Simulation summary

Within PBEsol, BaPb₃Mg₂F₁₂ in Amm2 (remark: doubtful: the cell and its end members may not have kept one structure) is found to have a Ba₂MgF₆–Pb₂MgF₆ mixing energy (I4/mmm endmembers as reference) of -10.97 meV/atom.